First-principles data

* Ag3Au3Sn2 [#187]: GGA-PBEsol (remark: doubtful) density of states within about 0.4 eV of the Fermi level 0.272 states/eV per atom